DFT results

## L12 TiAl₃ (Pm-3m, No. 221), Hf-on-Ti substitution, sublattice concentration 1/8
DFT (PBEsol) results
substitution energy: 0.05 eV

## SrSiO3 (Pm-3m), Ge substituting for Si, 1 in 8
DFT (r2SCAN) results
substitution energy: 2.83 eV

## InAl₄P₃Sb₂ (R3m, No. 160), Ga-on-In substitution, sublattice concentration 1/4
hybrid DFT (HSE06) results
substitution energy: -0.18 eV

## Pb₅Sn₃S₄Se₄ (Pmm2, No. 25), Ga-on-Sn substitution (site 3 of 3), sublattice concentration 1/6
DFT (r2SCAN) results
substitution energy: 0.45 eV

## BaHfN₂ (P4/nmm, No. 129), Ti-on-Hf substitution, sublattice concentration 1/8
DFT (PBEsol) results
substitution energy: 0.24 eV

## Ba₅Ag₂Sn (Fmmm, No. 69), Pd-on-Ag substitution, sublattice concentration 1/8
DFT (PBEsol) results
substitution energy: -0.65 eV

## Ni5GaSe8 (I-4m2), N substituting for Se (next to 1 Ga and 3 Ni), 1 in 16
DFT (PBEsol) results
substitution energy: 1.85 eV

## Sr₂Rh₄BiSb₃ (C222, No. 21), As-on-Sb substitution (5-fold site), sublattice concentration 1/9
hybrid DFT (HSE06) results
substitution energy: 0.00 eV

## NaAg₃HfS₄ (P-43m, No. 215), Ca-on-Na substitution, sublattice concentration 1/4
MACE-MPA-0+D3(BJ) (machine-learned potential) results
substitution energy: -1.29 eV

## AuCuInSn3 (P3m1), Ga substituting for Sn (site 4 of 6), 1 in 18
hybrid DFT (HSE06) results
substitution energy: -0.07 eV

## TlGaF₆ (R-3, No. 148), Zn-on-Ga substitution, sublattice concentration 1/4
DFT (LDA) results
remark: doubtful: it includes the strain energy of another functional's geometry
substitution energy: 4.08 eV

## TaCo₂Al (Fm-3m, No. 225), Re-on-Ta substitution, sublattice concentration 1/8
DFT (PBEsol) results
substitution energy: 1.63 eV

## post-perovskite CaIrO₃, S-on-O substitution (4-fold site), sublattice concentration 1/18
rVV10 results
remark: doubtful: it includes the strain energy of another functional's geometry
substitution energy: 3.19 eV

## Ti₄TaRu (C2/m, No. 12), Zr-on-Ti substitution (next to 1 Ru), sublattice concentration 1/24
hybrid DFT (HSE06) results
substitution energy: 0.61 eV

## Mg₃Pb₅S₈ (Amm2, No. 38), Be-on-Mg substitution (site 1 of 2), sublattice concentration 1/6
DFT (r2SCAN) results
substitution energy: 1.78 eV

## ZrPt₆Sn (P4/mmm, No. 123), W-on-Zr substitution, sublattice concentration 1/4
MACE-MPA-0 (machine-learned potential) results
substitution energy: 3.83 eV